Calculated properties

1. one Nb atom on free-standing pristine monolayer 1T-PtSe2: HSE06+rVV10 on r²SCAN+rVV10 geometries (remark: the same calculation in r2SCAN+rVV10 missed its lab check) adsorption energy at the most stable site, relative to the isolated atom (positive = bound) 5.85 eV
2. isolated Co atom on a suspended pristine 1T-PtS2 monolayer: rev-vdW-DF2 on r²SCAN+rVV10 geometries (remark: the same calculation in r2SCAN+rVV10 missed its lab check) adsorption energy at the most stable site, relative to the isolated atom (positive = bound) 3.13 eV, energy at the top of the pass-through barrier, relative to the atom far from the sheet -0.89 eV